First-principles data

Task: estimate the DFT (PBE) result for CuAlO2 (space group P4mm).
Answer: DOS near E_F (about ±0.2 eV) 0.320 states/eV per atom and Fermi velocity averaged over the Fermi surface 1.598 10⁵ m/s